Simulation summary

Formula & Space group & System & Functional & Result \\
\hline
WTa3HfC5 & I4mm, #107 & (110) surface, 8.9 Å thick film & HSE12s & work function Φ 3.52 eV \\
TaMo2S6 & - & neutral Mo vacancy (site 1 of 2) in a sheet, 27-atom cell & MS-PBEl & work function Φ 5.84 eV \\
NbTiCN & I4_1md, #109 & - & r²SCAN & electronic density of states near the Fermi level (within about 0.4 eV) 0.331 states/eV per atom \\
ordered Sn0.4Ge0.2Si0.4 & C2/m, #12 & - & MACE-MPA-0 (machine-learned potential) & incompressibility 59 GPa \\
BiGa3 & P6_3/mmc, #194 & (0001) surface, 4.6 Å thick film & GGA-PBEsol & surface energy γ 0.47 J m-2 \\
Mg4ScRh5 & P4/mmm & (110) surface, 4.4 Å film & SevenNet-0 (machine-learned potential) & surface energy γ 1.54 J m-2 \\
ZnBeMgTe3 & P3m1, #156 & (11-20) surface, 8.5 Å thick film & GGA-PBEsol & ionisation energy 5.47 eV \\
scandium thiophosphate & P-1, #2 & - & rVV10 & hole conductivity effective mass (directional harmonic mean) 1.190 m₀ \\